Calculated properties

| Crystal | Space group | Case | Method | Remark | Result |
|---|---|---|---|---|---|
| rhombohedral lanthanum aluminium oxide | R-3c, #167 | Hf_Al-Ca_La associate, charge 0, atom: O with 1 Al at 1.84 Å, 1 Hf at 2.00 Å, 1 Ca at 2.49 Å and 3 La at 2.75 to 3.07 Å, 2.0 Å from the defect | PBEsol ΔSCF on r²SCAN geometries | such values missed their lab check | O 1s XPS chemical shift relative to the defect-free host 0.17 eV |
| C2H5 adsorbed on Cl-precovered Mo(110) with 8.9 Cl atoms per nm² | - | 1.12 nm² cell | r²SCAN+rVV10//rev-vdW-DF2 | the same calculation in rev-vdW-DF2 missed its lab check on clean surfaces | E_f (vs. CH4(g), H2(g)) 2.11 eV; change in adsorption energy relative to the clean surface (positive = weaker binding) 1.73 eV |
| Ru | Fm-3m | in shear on (111) along [1-10], other stresses relaxed | DFT-PBEsol | past the first instability in r2SCAN | true shear stress at a shear strain of 10.5% 17.1 GPa; true shear stress at a shear strain of 14% 22.0 GPa; true shear stress at a shear strain of 17.5% 25.6 GPa; true shear stress at a shear strain of 21% 27.4 GPa; true shear stress at a shear strain of 24.5% 26.4 GPa |
| amorphous In-Ga oxide (In:Ga = 1:2) | - | O atom (bonded to 1 In and 2 Ga; 3.57 Å from the defect) at interstitial H (charge -1; as H on metal; nearest metals Ga at 1.7 Å, In at 1.9 Å, Ga at 3.0 Å, Ga at 3.3 Å and In at 3.3 Å) | DFT-r2SCAN | such values missed their lab check; a learned potential made the glass; usually not the lowest form at this charge | ¹⁷O C_Q 4.99 MHz; ηQ 0.40 |
| Al-for-Si substitution near the Si4O5N2/Si(001) interface | - | 1.5 Å into the amorphous Si4O5N2 from interface 2, at a site bonded to 1 N + 3 O | TASK | one site in one model; shallow levels aren't counted | charge state of lowest formation energy over the whole Si band gap -1 e |
| O2 adsorbed on bare TaC(100) | - | coverage 0.78 per nm², reacted: split into 2 × O (on Ta), 1 O-O bond opened | vdW-DF2 | the same calculation in r2SCAN+rVV10 missed its lab check; other products may be lower | reactive adsorption energy from the gas (negative if exothermic) -7.04 eV |
| Ru2Al3 | I4/mmm, #139 | Br trapped at a vacancy of Al, the lowest of the inequivalent Al sites, Br next to 5 Ru and 5 Al | RPBE on rescaled r²SCAN geometries | not checked against measurements; the small cell strains the interstitial, raising its energy | binding energy of interstitial bromine to the vacancy excluding ZPE (positive for attraction) 5.58 eV; Eb(Br–vacancy) for interstitial Br (positive = bound, incl. r²SCAN ZPE) 5.59 eV |
| HfCp(NMe2)3 adsorbed on fluorinated anatase TiO2(101), with 5.2 terminal F and 5.2 bridging F per nm² | - | coverage 0.86 per nm², intact | r²SCAN+rVV10 | the gap nearly closes, so it's sensitive to the cell and method | q_ads (Bader, net) 0.96 e; adsorption-induced vacuum level shift -2.56 eV; adsorbate spin magnetic moment from Hirshfeld partitioning (absolute value) 0.99 Bohr magnetons |
| elemental silicon | - | Cd_Si, net spin 2 μB at charge 0 and 1 μB at charge -1 | DFT-r2SCAN | the spin is unsure; the carrier changes its orbital on the way; such barriers missed their lab check, and real ones can be far lower | Marcus electron-capture barrier, q = 0 0.56 eV; Marcus barrier height for hole trapping at the defect with charge -1 0.33 eV |
| CHCHCHC adsorbed on Ir(111) precovered with 5.8 O per nm² | - | 1.03 nm² cell | RPBE//rev-vdW-DF2 | the same calculation in rev-vdW-DF2 missed its lab check on clean surfaces | E_f (vs. CH4(g), H2(g)) 5.68 eV; change in adsorption energy relative to the clean surface (positive = weaker binding) 0.64 eV |
| amorphous In-Ga-Zn oxide (In:Ga:Zn = 1:4:1) | - | O atom (bonded to 3 In; 3.31 Å from the defect) at an O vacancy holding one H (charge -1; as H on metal; the missing O was bonded to 3 Ga; nearest metals Ga at 1.5 Å, Ga at 2.1 Å, Ga at 2.4 Å, Ga at 3.7 Å and Ga at 3.8 Å) | DFT-r2SCAN | such values missed their lab check; a learned potential made the glass; metals trap two of the electrons, and in HSE06 such forms are almost never as stable as charge +1 | ¹⁷O C_Q 4.92 MHz; ηQ 0.30 |
| vapor-phase conversion of Rh(CH3)F5 and Al(CH3)3 into Rh(CH3)2F4 and Al(CH3)2F by exchange of ligands | - | - | ωB97X-D3(BJ) | a species has a lower, rearranged form; a species is a high-lying quartet, not what would really form | ΔrS(298 K, 1 bar) -15.4 J/(mol K); zero-point energy correction to the reaction enthalpy 8.1 kJ/mol |
| gaseous Mn(NH2)(CO)3 | - | name: amidotricarbonylmanganese | B2GP-PLYP-D3(BJ)//ωB97X-D3(BJ) | not checked against measurements | vertical ionization energy 9.00 eV |
| Pd adatom on Rh(110) | - | - | transition-state theory on r²SCAN+rVV10 with PBEsol's prefactor | this method missed its lab check on barriers; the slab's magnetism may be an artefact | hopping rate per path in the easiest direction at 25 °C 620 s⁻¹; hopping rate per path in the easiest direction at 100 °C 50000 s⁻¹; hopping rate per path in the easiest direction at 250 °C 7.4e+06 s⁻¹; hopping rate per path in the easiest direction at 400 °C 1.2e+08 s⁻¹ |
| gold | Fm-3m, #225 | dissolved Ni | DFT-r2SCAN | this method missed its lab check on differences between solutes | Q_vac (equilibrium, from the most stable site) 1.09 eV |
| product complex of the gas-phase protolysis Rh(EtCp)(chd) + HI → Rh(chd)I + EtCpH | - | singlet; EtCpH: 1-ethylcyclopentadiene, chd: 1,3-cyclohexadiene | ωB97X-D3(BJ) | - | r_H–C (bond formed during the reaction) 1.10 Å; H-C MBO (bond formed on reaction) 0.94 |
| hafnium(IV) oxide | Pca2_1, #29 | Ta_Hf-Al_Hf associate, charge -1, spin 1/2, about C1 symmetry, nucleus: Ta with 7 O at 1.97 to 2.33 Å, part of the defect and with the most spin | DFT-HSE06 | transition-metal guests' couplings missed their lab check; much of the isotropic part may be the PAW potential's error; the PAW potential made test molecules' isotropic parts too large; the electron may be partly the host's own; the orbital term is left out, and may be large; the isotropic part lacks core polarization; in a test radical the isotropic part was over 25% off the all-electron value | A(¹⁸¹Ta) principal component (smallest in magnitude) -394 MHz; intermediate-magnitude principal value of the ¹⁸¹Ta hyperfine coupling tensor -429 MHz; ¹⁸¹Ta A-tensor principal component with the largest absolute value -646 MHz |
| rearranged form of bare β-Si3N4(0001), after replacing 2.0 N per nm² by 3 Br each | - | removal of one surface atom as SiBr4(g), 1.50 nm² cell | HSE06//r²SCAN+rVV10 | not checked against measurements; a rebuilt layer, which a real surface needn't reach; an upper bound | removal energy at the easiest site found, with any ligands taken from the surface 8.61 eV |
| aluminium nitride | - | Sc_Al-Li_Al associate, charge -1, spin 1/2, about Cs symmetry, nucleus: N with 2 Al at 1.85 Å, 1 Sc at 2.05 Å and 1 Li at 2.29 Å, with the most spin | DFT-HSE06 | - | ¹⁴N HFC principal value Aii (lowest in magnitude) -12.4 MHz; ¹⁴N principal hyperfine coupling constant (middle by magnitude) -12.7 MHz; largest-magnitude principal value of the ¹⁴N hyperfine tensor 86.9 MHz; core spin-polarisation contribution to the ¹⁴N Fermi contact term -32.8 MHz |
| corundum (aluminum(III) oxide) | - | Ga_Al-Ga_Al associate, charge +1, spin 1/2, about C1 symmetry, nucleus: Ga with 6 O at 1.87 to 2.15 Å, part of the defect, 2.15 Å from the atom with the most spin | DFT-HSE06 | - | ⁶⁹Ga nuclear quadrupole coupling eQV_zz/h 18.2 MHz; quadrupolar asymmetry parameter ηQ 0.20; atomic spin population (Voronoi partitioning) -0.004 electrons; integrated s spin density inside the atomic PAW sphere -0.001 electrons; p-projected spin magnetization within the atom's PAW sphere -0.002 electrons; d-projected spin magnetization within the atom's PAW sphere -0.001 electrons |
| gas-phase dissociation Pt(OH)(hfac)⁺ → Pt(hfac) + OH⁺ | - | hfac: hexafluoroacetylacetonato | ωB97M-V//ωB97X-D3(BJ) | not checked against measurements | energy change on dissociation at 0 K 7.53 eV |
| ordered Hf0.5Zr0.5O2 | Pc, #7 | Ti_Hf-N_O associate, polar orthorhombic phase, Hf and Zr in alternate (001) planes, charge 0, spin 1/2, on the O site with 2 Hf and 1 Zr at a mean 2.11 Å, about C1 symmetry, nucleus: O with 1 Hf at 2.05 Å, 1 Ti at 2.07 Å and 1 Zr at 2.16 Å, 2.62 Å from the atom with the most spin | r²SCAN on HSE06 geometries | this charge is never the stable one; the sign means little, as η is near 1 | oxygen-17 quadrupole coupling constant (QCC) 1.46 MHz |
| Si30C10O55H30 model of organosilicate glass (SiCOH) with a methyl-to-silicon ratio of 1:3 | - | reaction Si-CH3 + H2S → Si-SH + CH4 of one molecule with one Si-CH3 bond, at one 1.84 Å bond picked for a low transition state, with the attacked Si bonded to 3 O and 1 C, and the leaving C to 3 H and 1 Si at angles of 111°, 111° and 111° to the bond | r²SCAN on r²SCAN+rVV10 geometries | the same calculation in r2SCAN+rVV10 missed its lab check on reaction energies; the glass is a bond-switching model | reaction energy E_rxn (w.r.t. the isolated molecule and bare glass, by-product outgassed, negative if downhill) -0.61 eV |
| hafnium(IV) silicate | I4_1/amd, #141 | Si_Hf-N_O associate, charge 0, spin 1/2, about Cs symmetry, nucleus: Si with 5 O at 1.80 to 2.00 Å, 1 N at 1.93 Å and 1 Si at 2.61 Å, part of the defect, 1.93 Å from the atom with the most spin | r²SCAN on HSE06 geometries | - | atomic spin population (Voronoi partitioning) -0.015 electrons |
| vacuum-separated ZrO2 (001) slab containing 6 cation planes and constructed from the non-centrosymmetric orthorhombic structure (space group Pca2_1) | - | polar axis c, 1×2 cell, with 2 × (OH⁻ added on the positive face and H⁺ added on the negative face), doped with 1 Ta for Zr and 1 N for O per 53 Å² cell, dopants in the outermost cation layer at the polarization's negative face | r²SCAN+rVV10 | not checked against measurements; sensitive to the arrangement of H; the k-mesh can miss a band edge | ionisation energy EI on the P+ side 6.78 eV; ionization energy of the negative polar surface 7.01 eV; P+ surface electron affinity 2.67 eV; electron affinity (negative polarization face) 2.90 eV; calculated energy band gap (counting any surface states) 4.11 eV |
| bare C54-TiSi2(001) | - | surface Si atom (bonded to 2 Si and 4 Ti, and to Ru of the adsorbate; level with the adsorbate-free surface's top heavy atom) beside intact adsorbed RuCp2, coverage 0.64 per nm² | PBEsol ΔSCF on r²SCAN+rVV10 geometries | its lab check passed, but had no case like this; the thin slab distorts; the surface is metastable, as it has a lower form; partly dissociated, with a bond stretched by over 18%; a bond of the surface opens | Si 2p3/2 core-level binding energy (CLBE, Fermi-level reference, aligned to one measured peak) 99.20 eV; ΔEB(Si 2p3/2) relative to the substrate line 0.05 eV |
| monoclinic zirconium(IV) oxide | P2_1/c, #14 | Ga_Zr-F_O associate, charge -1, spin 1/2, on the O site with 3 Zr at a mean 2.09 Å, about C1 symmetry, nucleus: O with 1 Ga at 2.04 Å and 3 Zr at 2.13 to 2.25 Å, 2.04 Å from the atom with the most spin | DFT-HSE06 | this charge is never the stable one | oxygen-17 hyperfine interaction tensor eigenvalue closest to zero -48.1 MHz; intermediate-magnitude principal value of the ¹⁷O hyperfine tensor -48.4 MHz; largest-magnitude principal value of the ¹⁷O hyperfine tensor -59.9 MHz; core contribution to the ¹⁷O Fermi contact term 2.06 MHz |
| cubic Y2O3 | Ia-3 | Ge on Y's site next to Zr on Y's site, charge +1, spin 1/2, on the Y site with 6 O at a mean 2.28 Å and the Y site with 6 O at a mean 2.28 Å, about C1 symmetry, nucleus: Y with 6 O at 2.22 to 2.37 Å, 3.81 Å from the atom with the most spin | PBEsol on HSE06 geometries | this charge is never the stable one; the isotropic part lacks core polarization | isotropic part of the ⁸⁹Y hyperfine tensor -9.02 MHz; ⁸⁹Y dipolar hyperfine coupling constant T (A∥ = A_iso + 2T) -0.68 MHz |
| gallium(III) antimonide | - | V_Sb-Be_Ga associate, charge +2, C3v symmetry, local vibrational mode: the highest of 2, 2-fold degenerate | PBEsol at r²SCAN's lattice | - | harmonic wavenumber for a supercell of 64 lattice sites with single-k-point sampling 515 cm-1 |
| In-Ga-O in the amorphous phase (In:Ga at. ratio 1:1) | - | O atom (bonded to 1 In and 2 Ga at 1.79 to 2.18 Å), defect-free, quenched sample 5 | DFT-r2SCAN | such values missed their lab check; a learned potential made the glass | ¹⁷O C_Q 5.09 MHz; ηQ 0.38 |
| SiO2 on Si0.75Ge0.25(001) strained to Si | - | Si dangling bond (backed by two Si and one Ge, a centre of the Pb family) with As in place of the Si near the interface, 0.9 Å into the Si0.75Ge0.25 from interface 1 | HISS | one site in one model; not checked against measurements | passivation reaction energy (negative if exothermic) exchanging atoms with grey As and Si (Fermi level at mid-gap of Si0.75Ge0.25) -1.57 eV |
| Mg segregated to the coincidence interface between Cu(111) and Al-terminated wurtzite AlN(0001) | - | substituting on the most compressed Cu site, one solute atom per 0.72 nm², matched at 13:9 surface cells, rotated by 13.9°, AlN strained by -2.2% and -2.2% | DFT-r2SCAN | not checked against measurements; an idealized interface, with no sites tried inside the AlN | solute segregation energy, referenced to a substitutional site in bulk Cu (negative values favour segregation) 0.11 eV |